With r²SCAN+rVV10//rev-vdW-DF2, we obtain for the reaction Al(Me-amd)(CH3)* → Al(Me-amd)* + CH3* on Co(0001) (Me-amd: N,N'-dimethylacetamidinate) (remark: the same calculation in rev-vdW-DF2 missed its lab check) an activation barrier from the adsorbed reactant of 1.84 eV.
With B3LYP-D4/C-PCM, we obtain for the second intermediate in the aqueous cleavage of the Si-O bond of Si-OH at a corner of the cage Si4O6, whose other corners bear H (a cluster model of SiO2) by H3PO4 (3 further explicit waters, etchant at 1 mol/L, associative path; at this point: adduct) a Si-O distance (bond to the leaving group) of 1.879 Å.
Calculations on a polar Pca2_1 ZrO2(001) slab between the Ta faces of two TaN(111) electrodes shorted together (8 cation monolayers, rocksalt TaN epitaxially strained to the ferroelectric, atomically sharp interfaces, monodomain, P referenced to the Fm-3m fluorite phase) with TASK on r²SCAN+rVV10 geometries (remark: the same calculation in HSE06 missed its lab check; an electrode reconstructed) yield an electron barrier (interface that the polarization points away from) of 1.11 eV, an electron barrier (interface that the polarization points toward) of 1.77 eV, a hole barrier (interface that the polarization points away from) of 4.02 eV and a hole barrier (interface that the polarization points toward) of 3.37 eV.
With hybrid DFT (HSE06), we obtain for an O vacancy holding one H in amorphous In-Ga-Zn oxide (In:Ga:Zn = 4:1:1) (mean over 3 sites with 3 In + 1 Ga around the site) (remark: a learned potential made the glass; not checked against measurements; in r2SCAN it would probably ionise first at some sites) a lowest single-hop barrier (charge +1, H moves among the metals) of 1.47 eV.
With DFT-PBEsol, we obtain for rock salt ZnO with Mg on 41.7% of the cation sites (stress-free, one quasi-random Zn28Mg20O48 cell) (remark: not checked against measurements) a lattice constant a of 4.244 Å.
Calculations on a Zn atom (neighbours O at 1.85, 1.89 and 1.92 Å; nearest metal Zn at 2.77 Å; 2.44 Å from the defect) at an O vacancy (charge +2; the missing O was bonded to 1 In and 3 Zn; nearest metals Zn at 2.4 Å, Zn at 2.4 Å, Zn at 2.4 Å, In at 2.6 Å and Zn at 3.1 Å) in a-InGaZnO (In:Ga:Zn = 1:1:4) with r²SCAN ΔSCF (remark: not checked against measurements; a learned potential made the glass; includes a lasting rearrangement of the glass; without the cell's charged background, about 0.2 eV higher per unit of positive charge) yield a core-level Zn 2p binding-energy shift (relative to its element's mean in the defect-free film) of 0.66 eV.
With hybrid DFT (HSE06), we obtain for an O vacancy near the interface of SiO2 on Si0.75Ge0.25(001) strained to Si (2.1 Å into the amorphous SiO2 from interface 2, at a site bonded to 2 Si, Fermi level at the VBM of Si0.75Ge0.25, against O2 molecules) (remark: one site in one model; not checked against measurements) a formation energy (charge +2) of 8.94 eV, a formation energy (charge +1) of 8.27 eV and a formation energy (charge 0) of 5.99 eV.
With r²SCAN ΔSCF on r²SCAN+rVV10 geometries, we obtain for a C atom (bonded to 3 H and C; one of 2 alike) of gaseous diethyl ether (Et2O) (isolated molecule) a core-level C 1s binding energy (from the vacuum level, calibrated to one measured line) of 290.62 eV, a core-level C 1s binding-energy shift (relative to C bonded to 4 H in gaseous CH4) of -0.22 eV, an initial-state part of the C 1s shift (relative to C bonded to 4 H in gaseous CH4) of 0.24 eV and a final-state (screening) part of the C 1s shift (relative to C bonded to 4 H in gaseous CH4) of -0.46 eV.
With LC-ωPBE-D3(BJ)/SMD//B3LYP-D4, we obtain for the aqueous cleavage of the Ga-O bond of Ga(OH)F(H2O)-OGa(OH)2(H2O) (a cluster model of Ga2O3) by HF (3 further explicit waters, etchant at 1 mol/L, a path on which the metal first binds the new group) (remark: this method missed its lab check; the change with temperature is unreliable; the metal has fewer neighbors than in many solids, so may react far more easily than its film; the metal may hold too few waters; ωB97M-V's barriers on metals are below measured ones; forms with a further bridge, which can be much lower, were left out) a log10 of the Eyring rate per bond in s⁻¹ (80 °C, 1 mol/L of etchant) of 7.2.
Calculations on interstitial B in B-Ta2O5 in C2/c with DFT (r2SCAN) yield a distance from the B atom to its nearest neighbour, O (charge +3) of 1.38 Å and a distance from the B atom to its nearest neighbour, O (charge +2) of 1.37 Å.
Calculations on the added Zr atom (originally bonded to 6 F) carrying 1 hfac (the surface has 1 F fewer) on β-ZrF4(100) decorated with a single ZrF4 unit (surface unit cell of 1.54 nm²) with r²SCAN+rVV10 yield a Bader charge of the Zr atom of 2.85 e, a total Bader charge of the ligands of -0.64 e, an outward displacement of the Zr atom of 0.08 Å, a length of the Zr atom's shortest bond to the surface of 2.09 Å and a number of the Zr atom's remaining bonds to the surface of 4.
With DFT (r2SCAN), we obtain for sulfur at the Σ27 (115)[1-10] symmetric tilt boundary in face-centered cubic copper (one Cu atom replaced by solute per 1.00 nm² of GB, 1.0 Å from the boundary plane) (remark: this method missed its lab check) a segregation energy from a substitutional site in bulk Cu (negative if bound) of -0.34 eV.